unmodified rhodium (111), ordered monolayer of the thiol C11H24S (R-SH → RS* + ½ H2, R = undecyl), 4.02 × 10¹⁴ molecules/cm², 1 per cell; optB88-vdW on rev-vdW-DF2 geometries (remark: not checked against measurements); reaction energy per molecule relative to the uncoated surface and gas-phase molecules (negative = favorable) -3.20 eV
clean rutile GeO$_{2}$(110), ordered monolayer of the phosphonic acid C12H27O3P (R-PO(OH)2 → RPO3H* + H*, R = dodecyl, H* on a surface anion), 3.74 × 10¹⁴ molecules/cm², 2 per cell; optB88-vdW on rev-vdW-DF2 geometries (remark: not checked against measurements; sensitive to the slab's thickness); reaction energy per molecule relative to the uncoated surface and gas-phase molecules (negative = favorable) -4.02 eV
bare Ta(110), ordered monolayer of the phosphonic acid C12H11O3P (R-PO(OH)2 → RPO3H* + ½ H2, R = biphenyl-4-yl), 3.72 molecules per nm², 2 per cell; r2SCAN+rVV10 on rev-vdW-DF2 geometries (remark: not checked against measurements); reaction energy per molecule relative to the uncoated surface and gas-phase molecules (negative = favorable) -3.89 eV; bare-substrate work function 5.01 eV
unmodified gold (111), ordered monolayer of the amine C18H39N (R-NH2 → RNH2*, R = octadecyl), 4.58 × 10¹⁴ molecules/cm², 1 per cell; optB88-vdW on rev-vdW-DF2 geometries (remark: not checked against measurements; without the herringbone reconstruction); reaction energy per molecule relative to the uncoated surface and gas-phase molecules (negative = favorable) -2.56 eV
bare anatase TiO2(101), ordered monolayer of the carboxylic acid C7HF5O2 (R-COOH → RCOO* + H*, R = pentafluorophenyl, H* on a surface anion), 2.07 molecules per nm², 2 per cell; optB88-vdW on rev-vdW-DF2 geometries (remark: not checked against measurements); reaction energy per molecule relative to the uncoated surface and gas-phase molecules (negative = favorable) -1.92 eV
bare Ir(111), ordered monolayer of the phosphonic acid C12H27O3P (R-PO(OH)2 → RPO3* + H2, R = dodecyl), 3.93 molecules per nm², 1 per cell; rev-vdW-DF2 (remark: not checked against measurements; a thicker slab probably binds a little more strongly); reaction energy per molecule relative to the uncoated surface and gas-phase molecules (negative = favorable) -1.80 eV; area-normalised energy of reaction between the uncoated substrate and the vapour (negative when exothermic) -7.1 eV/nm²
adsorbate-free AlN(10$\bar{1}$0), ordered monolayer of the thiol C6H6S (R-SH → RS* + H*, R = phenyl, H* on a surface anion), 3.24 × 10¹⁴ molecules/cm², 1 per cell; rev-vdW-DF2 (remark: not checked against measurements); reaction energy per molecule relative to the uncoated surface and gas-phase molecules (negative = favorable) -3.35 eV; area-normalised energy of reaction between the uncoated substrate and the vapour (negative when exothermic) -10.8 eV/nm²
adsorbate-free MgO(100), ordered monolayer of the carboxylic acid C13H26O2 (R-COOH → RCOO* + H*, R = dodecyl, H* on a surface anion), 3.79 × 10¹⁴ molecules/cm², 1 per cell; r2SCAN+rVV10 on rev-vdW-DF2 geometries (remark: not checked against measurements); reaction energy per molecule relative to the uncoated surface and gas-phase molecules (negative = favorable) -2.51 eV
adsorbate-free GaN(10$\bar{1}$0), ordered monolayer of the alcohol C8H18O (R-OH → RO* + H*, R = octyl, H* on a surface anion), 3.04 × 10¹⁴ molecules/cm², 1 per cell; r2SCAN+rVV10 on rev-vdW-DF2 geometries (remark: not checked against measurements); reaction energy per molecule relative to the uncoated surface and gas-phase molecules (negative = favorable) -3.22 eV
α-quartz SiO2(10-10) with 7.6 vicinal silanols per nm², ordered monolayer of the aminosilane C8H21NSi (O-H* + R-SiMe2(NMe2) → O-SiMe2R* + HNMe2, R = butyl), 2.55 × 10¹⁴ molecules/cm², 2 per cell; BEEF-vdW on rev-vdW-DF2 geometries (remark: not checked against measurements); reaction energy per molecule relative to the uncoated surface and gas-phase molecules (negative = favorable) -0.89 eV
unmodified platinum (111), ordered monolayer of the phosphonic acid C2H7O3P (R-PO(OH)2 → RPO3H* + ½ H2, R = ethyl), 3.75 × 10¹⁴ molecules/cm², 1 per cell; BEEF-vdW on rev-vdW-DF2 geometries (remark: not checked against measurements); reaction energy per molecule relative to the uncoated surface and gas-phase molecules (negative = favorable) -0.48 eV; bare-substrate work function 5.93 eV
pristine tetragonal W$_{2}$N (001), isostructural with β-Mo$_{2}$N, ordered monolayer of the thiol C8H18S (R-SH → RS* + ½ H2, R = octyl), 3.64 × 10¹⁴ molecules/cm², 2 per cell; optB88-vdW on rev-vdW-DF2 geometries (remark: not checked against measurements; the uncoated surface has a lower, rebuilt form); reaction energy per molecule relative to the uncoated surface and gas-phase molecules (negative = favorable) -3.04 eV